DFT-PBEsol gives ZrHfO₄ (R-3m) (4.5 GPa) a volume of 10.5 Å³/atom.

DFT-PBE predicts that Zn₂Cu₅Mn₆ (I-42m) has a magnetic moment of 0.00 μB/atom.

DFT (r2SCAN) gives Y₂La₄O₉ (R3) a bulk modulus of 127 GPa.

DFT-PBEsol predicts that InScO₃ (R32) (8 GPa) has a change in volume of -4.087 %.

DFT (r2SCAN) predicts that K2CoGaF7 (Imma) has a largest spin moment on one atom of 2.780 μB.

DFT-PBE predicts that AlZnPt₆ (P4/mmm) (in the Pt₆ZnSn lattice) has a density of states within about 0.2 eV of the Fermi level of 0.839 states/eV per atom.

DFT-PBE gives VHf₅CN₅ (P3m1) (8 GPa) a density of states within about 0.4 eV of the Fermi level of 0.393 states/eV per atom.

rev-vdW-DF2 gives TaSi₃C₄ (Pm) a density of states within about 0.2 eV of the Fermi level of 0.249 states/eV per atom.

DFT-PBE gives TiO₂ (Fm-3m) (in the ZrO₂ lattice) a mean distance to the nearest neighbour of 2.218 Å and a mean distance from the Ti site to its 8 nearest neighbours of 2.218 Å.

rigid-ion Morse (force field) gives ZnMgSiO₄ (Imma) (-1.2% [001] uniaxial strain) a volume of 9.5 Å³/atom.

PBE+D3(BJ) gives GaIn₃Se₄ (P3m1) (+1% (10-10) biaxial strain) a lattice constant c of 16.64 Å, a density of 5.322 g/cm³, a mean distance to the nearest neighbour of 2.616 Å, a shortest distance from Ga to its first shell of neighbours of 2.535 Å, a longest distance from Ga to its first shell of neighbours of 2.632 Å and a strain normal to the (10-10) plane of -0.477 %.

PET-OMat-S (machine-learned potential) predicts that Zr₂HfLi (Pmm2) (6 GPa) has a volume of 20.0 Å³/atom.